crystal & space group & system & method & remark & surface energy [J/m²] \\
\hline
Zn$_{10}$PbSn(210) slab & I4$_{1}$/amd & - & DFT-r2SCAN & perhaps lowered by a distortion & 0.5 \\
ZrNi2Be3 & P6/mmm & (30-31) surface & r²SCAN+rVV10 & - & 2.8 \\
Ac$_{3}$NbO$_{7}$(131) slab & Cmm2 & - & DFT-r2SCAN & - & 0.9 \\
ZnGa2GeN4 & Pc & (230) surface & DFT-r2SCAN & - & 1.8 \\
Ca$_{2}$Cu$_{9}$Au(20-21) slab & P-6m2 & - & DFT-r2SCAN & - & 1.3 \\
Cs2RbBiTe3 & P213 & (111) surface & r²SCAN+rVV10 & - & 0.2 \\
CaRhIr(011) slab & Imma & - & DFT-r2SCAN & - & 1.5 \\
Al$_{6}$WO$_{12}$(101) slab & P-1 & - & DFT-r2SCAN & - & 0.8 \\